Calculated properties

[r2SCAN meta-GGA] intermetallic CoRhPt (I4mm, #107): electric field gradient V_zz at Rh = 0.15 ×10²¹ V/m²
[r2SCAN + SOC] intermetallic MnPd4Zn (C2/m, #12): magneto-crystalline anisotropy energy density K_MCA = 0.079 MJ/m³
[G₀W₀@r2SCAN, plus r2SCAN's shift by spin-orbit coupling] rock-salt AgBr (Fm-3m, #225), at the r2SCAN geometry: computed E_gap = 2.53 eV [experimental value: band gap = 2.69 eV]
[r2SCAN+rVV10 shifted to the HSE06 gap] KPdUSe3 (Cmcm): α_dir(589 nm) = 20 per μm
[r2SCAN meta-GGA] intermetallic LaPdAuSn (P-6m2, #187), Mössbauer signal from 197Au nuclei: ΔE_Q(Au) = -0.83 mm/s, electric field gradient V_zz at Au = -7.85 ×10²¹ V/m², Au-site field-gradient asymmetry parameter = 0.00
[r2SCAN + SOC] intermetallic Fe3Ni3Rh2 (Pmmm, #47): magneto-crystalline anisotropy energy density K_MCA = 0.42 MJ/m³, MAE = 0.042 meV per magnetic atom, anisotropy field = 0.67 T, magnetic hardness parameter κ = 0.46, theoretical limit of the magnetic energy product (BH)_max = 479 kJ/m³
[HSE06 hybrid DFT] sodium tantalum oxide Na2Ta4O11 (R-3c, #167), W_{Ta} defect, 6b position, fractional coordinates 0, 0, 0: E(2−/3−) - E_VBM = 4.70 eV, E_CBM - E(2−/3−) = 0.31 eV
[r2SCAN meta-GGA] iron aluminum silicide Fe5Al4Si (P4/mmm, #123): partial DOS of Fe 3d states at E_F per eV and Fe atom = 0.60, partial DOS of Al 3p states at E_F per eV and Al atom = 0.12, partial DOS of Si 3p states at E_F per eV and Si atom = 0.065
[r2SCAN + SOC] intermetallic Ni2MnGa (I4/mmm, #139): magneto-crystalline anisotropy energy density K_MCA = -0.33 MJ/m³, MAE = -0.033 meV per magnetic atom [experimental value: Ni2MnGa (martensite): magnetic anisotropy constant = 0.117 MJ/m³]
[HSE06 hybrid DFT] magnesium zirconium oxide Mg6ZrO8 (Fm-3m, #225), Vac_{Mg} defect (remark: The perfect crystal gains by a distortion that a defect or a carrier set off in another calculation, so it is probably unstable at 0 K, and these numbers are for the undistorted form): E(2+/1+) - E_VBM = 0.44 eV
[r2SCAN with HSE06 band edges] fergusonite LuNbO4 (C2/c, #15), F_{O} defect, 8f site at (0.17, 0.29, 0.66) (remark: further charges may be stable): E_CBM - E(1+/0) = 1.04 eV
[r2SCAN meta-GGA] Y3Ir2Ga7 (Cmmm), 193Ir Mössbauer spectrum: ΔE_Q(Ir) = -1.94 mm/s, electric field gradient V_zz at Ir = -12.2 ×10²¹ V/m², Ir-site field-gradient asymmetry parameter = 0.44
[HSE06 hybrid DFT] B6P (R-3m, #166), S_{P} defect: E(1+/0) - E_VBM = 1.75 eV, E_CBM - E(1+/0) = 1.47 eV, E(0/1−) - E_VBM = 2.88 eV, E_CBM - E(0/1−) = 0.34 eV
[r2SCAN+rVV10 shifted to the HSE06 gap] C30H22N2 (P-1): Abbe no. = 5.6
[r2SCAN with HSE06 band edges] CsTa3O6(SeO3)2 (P-3m1), W on Ta's site, site 2d at 1/3 2/3 0.3: E(1+/0) - E_VBM = 3.38 eV, E_CBM - E(1+/0) = 0.77 eV, E(0/2−) - E_VBM = 3.48 eV, E_CBM - E(0/2−) = 0.66 eV
[r2SCAN+rVV10 and r2SCAN] barium silver bismuth telluride BaAgBiTe3 (P21/m, #11): e⁻ polaron eff. mass = 0.34 m_e, effective mass of the hole polaron = 1.7 m_e
[r2SCAN meta-GGA] intermetallic HfCuAu (I4mm, #107), Mössbauer signal from 197Au nuclei: ΔE_Q(Au) = -0.53 mm/s, electric field gradient V_zz at Au = -4.95 ×10²¹ V/m², Au-site field-gradient asymmetry parameter = 0.00
[r2SCAN with HSE06 band edges] ordered Mg0.75Hg0.25O (Cmmm, #65), Li_{Mg} defect, 4f position, fractional coordinates 0.25, 0.25, 0.5, host decomposition products as atomic reservoirs: E_form at the VBM (q = 0) = 0.28 eV
[r2SCAN+U] cobalt iron oxide Co3FeO8 (Cc, #9): rms atomic displacement of cobalt per Cartesian direction at 298 K = 0.058 Å, rms atomic displacement of iron per Cartesian direction at 298 K = 0.064 Å, rms atomic displacement of oxygen per Cartesian direction at 298 K = 0.072 Å
[r2SCAN + SOC] Cs2CeCl6 (P-3m1), electrons (remark: The undoped crystal's own electrons and holes change the coefficient by 10 μV/K or more up to 10¹⁹ per cm³ at 900 K, and the second set's often at heavier doping and lower temperature too. Those values, of which some even have their sign reversed, hang on the gap, and on giving electrons and holes the same relaxation time. r2SCAN usually makes a gap too narrow. HSE06 gives these bands a gap of 3.09 eV; The electrons are so heavy that they may hop rather than move in bands, which the calculation assumes): Seebeck coefficient (1e+18 cm⁻³ doping, 600 K) = -960 uV/K, Seebeck coefficient (1e+19 cm⁻³ doping, 600 K) = -762 uV/K, Seebeck coefficient (1e+20 cm⁻³ doping, 600 K) = -565 uV/K, Seebeck coefficient (1e+21 cm⁻³ doping, 600 K) = -379 uV/K
[r2SCAN meta-GGA] intermetallic Zr2Ni5Ir (Pbam, #55): electric field gradient V_zz at Ir = -15.7 ×10²¹ V/m², Ir-site field-gradient asymmetry parameter = 0.20
[r2SCAN + SOC] intermetallic TiMnRh6 (P4/mmm, #123): orbital moment of Mn for c-axis magnetisation = 0.019 μ_B, Mn orbital moment for magnetization along the a axis = 0.018 μ_B
[HSE06 + SOC] strontium zirconium fluoride SrZr2F10 (C2/c, #15), hole carriers (remark: The holes are so heavy that they may hop rather than move in bands, which the calculation assumes): highest power factor normalised by the relaxation time at 300 K = 5.5 ×10¹⁰ W/(m K² s), highest power factor normalised by the relaxation time at 600 K = 5.4 ×10¹⁰ W/(m K² s), highest power factor normalised by the relaxation time at 900 K = 4.6 ×10¹⁰ W/(m K² s)
[r2SCAN+rVV10 with HSE06 band edges] CuGaO2 (01-12) [R-3m]/PbSe (100) [Fm-3m] heterojunction (remark: this method missed its lab check): barrier height for electrons going from PbSe to CuGaO2 = 1.71 eV
[r2SCAN with HSE06 band edges] barium bismuth oxide Ba5Bi2O10 (Cc, #9), W_{Bi} defect, Wyckoff 4a, (x, y, z) = (0.02, 0.35, 0.7), μ_i fixed by the compound's decomposition products: E_form at the VBM (q = +1) = -0.78 eV
[r2SCAN meta-GGA] intermetallic Ti4MoCo3 (P4/mmm, #123): elastic shear modulus = 73.0 GPa, tensile modulus = 191 GPa, universal anisotropy = 0.05
[r2SCAN meta-GGA] intermetallic Zr4PtAl (I422, #97): electric field gradient V_zz at Pt = -4.38 ×10²¹ V/m², Pt-site field-gradient asymmetry parameter = 0.00
[r2SCAN meta-GGA] intermetallic PrPtAl (Pnma, #62): electric field gradient V_zz at Pt = 31.9 ×10²¹ V/m², Pt-site field-gradient asymmetry parameter = 0.23
[r2SCAN meta-GGA] Yb3Si5 contact to Cd2SeTe (001): interface energy = -0.15 J m⁻²
[r2SCAN+U] CaMnRuO6 (P312): √⟨u_c²⟩ of O at 298 K = 0.093 Å, root-mean-square displacement of oxygen perpendicular to the c axis at 298 K = 0.088 Å
[r2SCAN+rVV10] cesium gold selenide Cs2Au2Se3 (C2/c, #15): absolute value of the nuclear quadrupole coupling constant of gold = 675 MHz, highest pure quadrupole resonance frequency of gold = 338 MHz
[r2SCAN + SOC] YIn2CrS6 (R3): orbital moment per Cr atom for M ∥ [0.07 1 −0.01] = -0.019 μ_B, orbital moment per Cr atom for M ∥ [1 0.47 0.27] = -0.019 μ_B